Calculated properties

When vanadium tungsten carbide (V2WC2) [P6_3mc] is calculated with r2SCAN, the calculated band gap is 0.00 eV. We ran r2SCAN+rVV10 with HSE06 band edges on Fm-3m NaF(100) on F-43m GaP(110) and found that its valence offset (film less substrate) is -4.99 eV and its conduction offset (film less substrate) is 1.63 eV. When a film of Y3Si5 on CdSe(000-1) is calculated with r2SCAN, the interface energy is -1.31 J/m². We ran r2SCAN+rVV10 on the Pd3Te2(010)/tetragonal ZrO2(001) interface (remark: this method failed a lab check: work of separation) and found that its work of separation is 0.621 J/m².